Calculated properties

Crystal, Symmetry, System, Theory, Remark, Result
Ti-Ta compound TiTa₈, #139, "(1 0 0) surface, 14.7 Å thick", HSEsol, -, theoretical band gap 0.00 eV
ordered Hg₀.₅Zn₀.₅O(101̄0) slab, #166, 4.6 Å thick, r²SCAN, -, mean distance to the nearest neighbour 1.945 Å; distance between the film's outermost nuclei 4.051 Å; shortest distance between two atoms 1.890 Å
yttrium scandium indium nitride (Y₄Sc₃InN₈), #44, "Y-site Ca (Ca_Y) (site 2 of 4), 1 out of 8", r²SCAN, -, lattice constant a 4.733 Å; lattice constant b 4.749 Å; lattice constant c 18.88 Å; mean distance from the doped site to its 6 nearest neighbours 2.415 Å; change in volume per atom -0.086 %
Sc-Ag-Cu-In compound ScAgCuIn, #216, "(1 1 0) surface, 11.5 Å thick", GGA-PBEsol, -, surface energy 1.35 J/m2
ordered In₀.₅Al₀.₅P(1 1 0) slab, #122, 8.0 Å thick, N12, -, surface energy 0.75 J/m2
ScAuOSe, #4, "neutral Au vacancy defect (Vac_Au) (2-fold site), vs. pure elements, 32 atoms/cell", r2SCAN+D3(BJ)-ATM, doubtful: it includes the strain energy of another functional's geometry, formation energy 0.85 eV
CdHg2Zn2Te5, C2, -, r²SCAN, -, hole mass (harmonic mean over directions) 0.158 m_e
iridium cobalt germanide (IrCoGe₂), #123, "(1 1 0) surface, 6.2 Å thick", GGA-PBEsol, -, magnetic moment 0.14 μB/atom